| compound | space group | system | theory | remark | ΔE_f [eV] |
|---|---|---|---|---|---|
| In5Ga3As3Sb5 | Cm | neutral As vacancy (site 3 of 3), 32-atom cell, from the pure elements | r2SCAN | doubtful | 2.50 |
| rhombohedral Ni4Ga3Ge | #146 | neutral vacant Ge site, 32-atom cell, from the pure elements | r2SCAN | - | 1.73 |
| La2Ni3GaGe4 | P-4m2 | neutral Ga-on-La antisite, 30-atom cell, from the pure elements | PET-OMat-S (machine-learned potential) | - | 3.40 |
| HfTi2N3 | P-1 | neutral Hf-on-Ti antisite (site 2 of 2), 24-atom cell, from the pure elements | MACE-MPA-0 (machine-learned potential) | - | 0.06 |